Calculated properties

r2SCAN+SOC run on Cu2MgO4 in No. 57 finished: r2SCAN E_g w/ SOC = 0.69 eV
r2SCAN+SOC run on Pa2TeO8 in No. 12 finished: r2SCAN E_g w/ SOC = 2.56 eV
r2SCAN+SOC run on SrAgBrCl2 in No. 11 finished: r2SCAN E_g w/ SOC = 3.22 eV
r2SCAN+SOC run on C12H15ClN2O5 in No. 2 finished: r2SCAN E_g w/ SOC = 3.55 eV
r2SCAN+SOC run on Ca2TaWN5 in No. 36 finished: r2SCAN E_g w/ SOC = 1.90 eV
r2SCAN+SOC run on RbGeCl2F in No. 11 finished: r2SCAN E_g w/ SOC = 4.61 eV
r2SCAN+SOC run on SrAgAsO4 in No. 63 finished: r2SCAN E_g w/ SOC = 1.90 eV
r2SCAN+SOC run on CsTlOsO4 in No. 82 finished: r2SCAN E_g w/ SOC = 1.48 eV
r2SCAN+SOC run on C12H10Li2O6 in C2/c finished: r2SCAN E_g w/ SOC = 2.53 eV
r2SCAN+SOC run on BaGa2Ge2O8 in No. 15 finished: r2SCAN E_g w/ SOC = 4.12 eV
r2SCAN+SOC run on Cs4SnGe3Cl12 in Im-3m finished: r2SCAN E_g w/ SOC = 0.61 eV
r2SCAN+SOC run on antiperovskite Li3HTe finished: r2SCAN E_g w/ SOC = 3.41 eV
r2SCAN+SOC run on Bi2ScS4Br in C2/m finished: r2SCAN E_g w/ SOC = 1.60 eV
r2SCAN+SOC run on Fr2PdAs2 in No. 63 finished: r2SCAN E_g w/ SOC = 1.01 eV
r2SCAN+SOC run on Zn(NH3)2Cl2 in Ima2 finished: r2SCAN E_g w/ SOC = 4.96 eV
r2SCAN+SOC run on NaTl2Br3 in No. 71 finished: r2SCAN E_g w/ SOC = 2.39 eV
r2SCAN+SOC run on C9H6N2O2S in P-1 finished: r2SCAN E_g w/ SOC = 2.28 eV
r2SCAN+SOC run on C3H9In in R-3 finished: r2SCAN E_g w/ SOC = 4.35 eV
r2SCAN+SOC run on C8H14O6 in P21 finished: r2SCAN E_g w/ SOC = 4.54 eV
r2SCAN+SOC run on Ba2GeBi2 in No. 14 finished: r2SCAN E_g w/ SOC = 0.16 eV
r2SCAN+SOC run on GaPaSnO6 in No. 163 finished: r2SCAN E_g w/ SOC = 3.08 eV
r2SCAN+SOC run on CaGa4O7 in No. 31 finished: r2SCAN E_g w/ SOC = 3.36 eV
r2SCAN+SOC run on ZnSnP2O7 in No. 2 finished: r2SCAN E_g w/ SOC = 3.45 eV
r2SCAN+SOC run on Rb2WO2F4 in No. 12 finished: r2SCAN E_g w/ SOC = 2.85 eV